Crystal, Symmetry, Theory, Elastic modulus C44 [GPa], Poisson's ratio (Hill), Polycrystalline longitudinal elastic wave velocity vl [km s⁻¹], Transverse sound velocity vt of the polycrystalline aggregate [km s⁻¹], Debye temperature (elastic) [K]
MgZrN2, R-3m, GGA-PBEsol, 98.60, 0.217, 8.310, 4.996, 732.9